Simulation summary

Calculations on In2SnGeO7 [Cm] with hybrid DFT (HSE06) yield a ρ of 5.811 g cm⁻³, a nearest-neighbor distance averaged over all atoms of 1.879 Å, a unit cell dimension a of 6.628 Å, a unit-cell parameter b of 8.997 Å, a unit-cell edge length c of 5.210 Å and a ∠(a, c) of the conventional cell of 101.4 degrees.
Calculations on orthorhombic Nb16CuPt [Cmmm, No. 65] with DFT (r2SCAN) yield a ρ of 9.202 g cm⁻³, a nearest-neighbor distance averaged over all atoms of 2.793 Å, a unit cell dimension a of 9.928 Å, a unit-cell parameter b of 13.80 Å, a unit-cell edge length c of 4.598 Å and a mean bond length at the Pt site for 8-fold coordination of 2.822 Å.